DFT results

Calculations on C<sub>28</sub>H<sub>20</sub>F<sub>4</sub>N<sub>6</sub> (P2<sub>1</sub>/m) with rVV10 (remark: without LO-TO splitting) yield a highest phonon wavenumber at q = 0 (without LO–TO splitting) of 3381 cm⁻¹.
Calculations on AgCuCoSn (Pmmm) with r²SCAN (remark: without LO-TO splitting) yield a highest phonon wavenumber at q = 0 (without LO–TO splitting) of 210 cm⁻¹.
With PET-OMat-S (machine-learned potential), we obtain for Hf<sub>2</sub>Mn<sub>3</sub>Ni (R-3m) (remark: without LO-TO splitting) a highest phonon wavenumber at q = 0 (without LO–TO splitting) of 316 cm⁻¹.
With PET-OMat-S (machine-learned potential), we obtain for WTaSiGe<sub>3</sub> (C2) (remark: without LO-TO splitting) a highest phonon wavenumber at q = 0 (without LO–TO splitting) of 329 cm⁻¹.
Calculations on CoNiAl<sub>6</sub> (R3m) with SevenNet-0 (machine-learned potential) (remark: without LO-TO splitting) yield a highest phonon wavenumber at q = 0 (without LO–TO splitting) of 353 cm⁻¹.
Calculations on LuScO<sub>3</sub> (R3m) with SevenNet-l3i5+D3(BJ) (machine-learned potential) (remark: without LO-TO splitting) yield a highest phonon wavenumber at q = 0 (without LO–TO splitting) of 602 cm⁻¹.
Calculations on SrZn<sub>5</sub>Bi<sub>4</sub> (P-3m1) with SevenNet-l3i5 (machine-learned potential) (remark: without LO-TO splitting) yield a highest phonon wavenumber at q = 0 (without LO–TO splitting) of 133 cm⁻¹.
With MACE-MPA-0 (machine-learned potential), we obtain for AlGaV2O8 (Cm) (remark: without LO-TO splitting) a highest phonon wavenumber at q = 0 (without LO–TO splitting) of 905 cm⁻¹.